Calculated properties

compound & symmetry & system & theory & vacuum work function [eV] & experimental value \\
\hline
La3BiO (211) surface & Pm-3m, cubic & - & r2SCAN+rVV10 & 3.02 & - \\
Y2Re3Ir (0001) surface & R-3m, rhombohedral & - & DFT-r2SCAN & 2.60 & - \\
V4Mo3Tc (104) surface & I4/mmm, tetragonal & - & DFT-r2SCAN & 4.03 & - \\
Ti7In2Ga2B8 (0001) surface & P-3m1, trigonal & - & DFT-r2SCAN & 4.18 & - \\
RuIrZn6 & P-3m1 & (11-20) surface & DFT-r2SCAN & 4.40 & - \\
hexagonal-diamond Ge (20-21) surface & P6_3/mmc, hexagonal & - & DFT-r2SCAN & 4.61 & Ge (Fd-3m): work function 4.4 eV (300 K, undoped) \\
LiPdAl2 (110) surface & Fm-3m, cubic & - & DFT-r2SCAN & 3.70 & - \\
Mo4CrGe3 (110) surface & I4/mcm, tetragonal & - & DFT-r2SCAN & 4.71 & - \\
LiTiTa3N5 (100) surface & C2, monoclinic & - & DFT-r2SCAN & 3.71 & - \\
hexagonal ZrO (10-11) surface & - & - & DFT-PBEsol & 3.22 & - \\
NaBa12Ag6 (110) surface & Im-3, cubic & - & DFT-r2SCAN & 2.48 & - \\
Zr2TaC2 & C2/c & (131) surface & DFT-r2SCAN & 3.69 & - \\
CaLa2Cu6 (30-32) surface & P6/mmm, hexagonal & - & DFT-r2SCAN & 3.04 & - \\
Fe2Co4PdPt8Al & P4/mmm & (114) surface & DFT-r2SCAN & 5.02 & - \\
L12 ZrRh3 (221) surface & - & - & DFT-r2SCAN & 4.22 & - \\
AgAsSe & Pnma & (010) surface & r2SCAN+rVV10 & 5.20 & - \\
Mg2NiIn8 & P4/mmm & (112) surface, no spin & DFT-r2SCAN & 3.98 & - \\
Fe2Co (11-20) surface & P-3m1, trigonal & - & DFT-r2SCAN & 4.90 & - \\
Ca5Au2Sb (102) surface & I4/mcm, tetragonal & - & DFT-r2SCAN & 2.98 & - \\
CaScHf2N4 (0001) surface & R-3m, rhombohedral & - & DFT-r2SCAN & 3.35 & - \\
TiPt2Zn (010) surface & Pmmn, orthorhombic & - & DFT-r2SCAN & 4.61 & - \\
RbLa4InSb2Te2 (0001) surface & R-3m, rhombohedral & - & r2SCAN+rVV10 & 1.06 & - \\
Ir5Si4 (50-2) surface & P2_1/m, monoclinic & - & DFT-r2SCAN & 4.92 & - \\
Pt3AuPb4 & P-3m1 & (11-20) surface & DFT-r2SCAN & 4.27 & - \\
Ca2PtSi3 (10-11) surface & P6/mmm, hexagonal & - & DFT-r2SCAN & 3.12 & - \\
Li5Bi4S9 (110) surface & I4/mmm, tetragonal & - & r2SCAN+rVV10 & 5.29 & - \\
SmAu2Si2 (102) surface & I4/mmm, tetragonal & - & DFT-r2SCAN & 4.08 & - \\
Hf8C2O (110) surface & C2/m, monoclinic & - & DFT-r2SCAN & 3.45 & - \\
FeIrAl2 (100) surface & I4/mmm, tetragonal & - & DFT-r2SCAN & 4.88 & - \\
Sc2TaS6 (11-26) surface & R-3, rhombohedral & - & vdW-DF-cx & 6.34 & - \\
AgBi2O6 (100) surface & P4_2/mnm, tetragonal & - & DFT-PBEsol & 6.89 & - \\
CoNi6N & R-3 & (01-12) surface & DFT-r2SCAN & 4.52 & - \\